Computed values

compound	symmetry	system	method	remark	highest spin moment of any atom [μB]
Ba3HfTi2O9	P-3m1	Ga substituting for Ti, 1 in 6	r2SCAN	-	0.058
K2MnHgCl6	P-1, No. 2	(110)-oriented surface, 10.8 Å slab	GAM	not the ground state	4.529
BaCuCrS3	P21/m	-	PBE0	-	2.997
hexagonal InGaO3	-	rhenium incorporated on the gallium sublattice (Re_{Ga}), 1 of 6 replaced	DSH	-	3.164
V2Au3	P4/nmm, No. 129	(110)-oriented surface, 9.3 Å slab	PBEsol	not the ground state	1.812
AgMn2AsTe4	I-42m, No. 121	-	PBEsol	not the ground state	3.988
Rb2PuCl6	P-3m1, No. 164	(10-10)-oriented surface, 6.3 Å slab	HLE16	-	5.029
Cs2CaMnF6	Fm-3m, No. 225	-	PBEsol	-	4.368
Ir5Co	P-62m, No. 189	(10-10)-oriented surface, 4.0 Å slab	PBEsol	not the ground state; doubtful	1.875
orthorhombic lanthanum indium oxide	-	rhenium incorporated on the indium sublattice (Re_{In}), 25% Re-doped	HSE06	doubtful: two programs disagree under PBEsol	1.224
VSnS3Se	Ima2	-	HISS	-	1.737
SrCoGe2O6	C2/c	(001) surface, 5.3 Å film	HSE12	doubtful: the result may have an error that comes from the set-up or the analysis	2.674